Calculated properties

With N12, we obtain for In3Al2P2Sb3 in R3m (+3% uniaxial strain along [1-100]) a ΔE vs. the undeformed cell of 4.985 meV/atom and an axial stress under uniaxial loading (tensile positive) of 1.949 GPa.

With MACE-MPA-0 (machine-learned potential), we obtain for Zr4TiIn in P4/mmm a compression modulus of 100 GPa.

With PBEsol, we obtain for Mg2ScAu in P4mm a lowest ω_opt(Γ) (< 0 if imaginary) of 114.3 cm^-1, an e-ph resistivity at 300 K (I ∥ ab) of 18.35 μΩ cm, a phonon-limited resistivity along the c axis at 300 K of 16.27 μΩ cm, an electron-phonon mass enhancement parameter λ of 0.307 and a mean free path of electrons at 300 K of 8.162 nm.

Calculations on BI3 in P63/m (at 8 GPa) with DD-RSH-CAM yield a theoretical band gap of 2.9 eV.

With PBEsol, we obtain for Ra2TeF2 in I4/mmm a cell volume per atom of 28 Å³ per atom.

Calculations on Sr2IrRuFe2Si4 in C222 with LDA yield a mean density of states in a window of roughly ±0.2 eV centred on E_F of 0.655 states/eV per atom.

With r²SCAN, we obtain for NbVTa2 in Fm-3m (on the lattice of NbVMo2) a mean NN distance of 2.720 Å and a mean distance d_avg of the 8 nearest atoms from the Ta site of 2.720 Å.

With PBEsol, we obtain for TiSi3C4 in Amm2 (remark: doubtful) an orientationally averaged effective hole mass (harmonic average) of 1.314 m₀.

Calculations on YFeB2O6 in R-3 with PBEsol (remark: not the ground state) yield a θ_D^el of 608.9 K.

With PET-OMAD-S (machine-learned potential), we obtain for Ti4CAs2N in P-3m1 a formation enthalpy of -1.2 eV atom⁻¹.

Calculations on NiTeSe in P3m1 (on the lattice of PdTeSe) with PBEsol yield an e-ph resistivity at 300 K (I ∥ ab) of 28.55 μΩ cm, a phonon-limited resistivity along the c axis at 300 K of 35.69 μΩ cm, an electron-phonon mass enhancement parameter λ of 0.503 and a mean free path of electrons at 300 K of 5.305 nm.

Calculations on Al3BN2As2 in Cm with HSE03 yield a cell volume per atom of 14 Å³ per atom.

With MACE-MPA-0 (machine-learned potential), we obtain for LaIrGa5 in P4/mmm a compression modulus of 84 GPa.

Calculations on Ru2CuAl3 in Cmmm with r²SCAN+SOC yield a mean density of states in a window of roughly ±0.2 eV centred on E_F of 0.298 states/eV per atom.

Calculations on HfGa2Al in I4/mmm with PET-OMat-S (machine-learned potential) yield a compression modulus of 95 GPa.

Calculations on Cd2HgZnTe4 in P3m1 with TASK yield an average electron effective mass of 0.10 m₀.

With r²SCAN, we obtain for LuMoO4Cl in P-1 (+2% biaxial strain in the (001) plane, other dimensions held) a theoretical band gap of 3.1 eV.

With SOGGA, we obtain for AgGaGeS4 in I-4 an average electron effective mass of 0.27 m₀.

Calculations on Rb2CdF2Br2 in I4/mmm with B3LYP+SOC yield a cell volume per atom of 28 Å³ per atom.

Calculations on BaCa2P2 in P-3m1 (+3% uniaxial strain along [11-20]) with r²SCAN yield a ΔE vs. the undeformed cell of 4.672 meV/atom and an axial stress under uniaxial loading (tensile positive) of 1.624 GPa.

Calculations on Pb3ZnSTeSe2 in Amm2 with r²SCAN yield a cell volume per atom of 30 Å³ per atom.

With LDA, we obtain for MnFeZn4 in P4/mmm a total magnetic moment per atom of 0.7 μB/atom.

With r²SCAN, we obtain for wurtzite CdS (+1.5% biaxial strain in the (11-20) plane) a lattice strain perpendicular to the (11-20) planes of -1.659 %.

With rev-vdW-DF2, we obtain for IrB in P63/mmc a formation enthalpy of -0.2 eV atom⁻¹.

Calculations on Ra3BaO4 in Cmmm (on the lattice of Ra3SrO4) with r²SCAN yield a theoretical min. direct gap of 2.063 eV.

With LMBJ, we obtain for SiGe in Fmmm (-0.5% biaxial strain in the (001) plane) a theoretical min. direct gap of 0.802 eV.

Calculations on Pb3SnSe4 in R-3m (-3% biaxial strain in the (0001) plane, other dimensions held) with HSE06 yield a theoretical band gap of 0.0 eV.

With HSE06, we obtain for Rb2HfF6 in P-3m1 a theoretical band gap of 9.5 eV.

With r²SCAN, we obtain for Ga4P3As in P3m1 (+0.5% biaxial strain in the (11-20) plane) a static dielectric constant ε_0 of 12.

Experimentally, unstrained WSnO4 (β, P213) has a band gap of 2.7 eV (approximate). With HSE06, we obtain for WSnO4 in Pnna (+1.5% biaxial strain in the (001) plane) (remark: doubtful: two programs disagree under PBEsol) a theoretical min. direct gap of 2.517 eV.

Calculations on CoPdP in P4/nmm with r²SCAN yield a lowest ω_opt(Γ) (< 0 if imaginary) of 64.29 cm^-1.

With WC, we obtain for LaPdGa5 in P4/mmm a cell volume per atom of 19 Å³ per atom.